First-principles data

With r2SCAN meta-GGA, we obtain for a Zn atom (bonded to 4 O; 3.50 Å from the defect) at interstitial H (charge +1; as a hydroxyl; nearest metals Zn at 2.5 Å, Zn at 2.6 Å, Zn at 2.6 Å, In at 2.7 Å and In at 3.2 Å) in amorphous InGaZnO4 of low density (5.24 g/cm³) (remark: not checked against measurements; a learned potential made the glass; includes a lasting rearrangement of the glass; without the cell's charged background, about 0.2 eV higher per unit of positive charge; with the core hole its sign may differ) an initial-state Zn 1s core-level binding energy shift relative to the Zn average in the defect-free film of 0.14 eV and an initial-state zinc 1s core-electron binding energy minus that of the same atom without the defect of 0.07 eV.